[PBEsol, with HSE06's band energies] LiNbO3-type zinc metagermanate (R3c): product of the electron mobility and the 3/2 power of the relative DOS effective mass = 38 cm²/Vs, c-axis electron mobility = 250 cm²/Vs
[PBEsol, with HSE06's band energies] chalcopyrite-type LiN2P: product of the electron mobility and the 3/2 power of the relative DOS effective mass = 90 cm²/Vs, μ(m*_DOS/m_0)^(3/2) for holes = 300 cm²/Vs, basal-plane hole mobility (tetragonal, trigonal or hexagonal crystal) = 50 cm²/Vs, electron mobility along [001] (tetragonal) or [0001] (trigonal or hexagonal) = 320 cm²/Vs, μ_amb = 89 cm²/Vs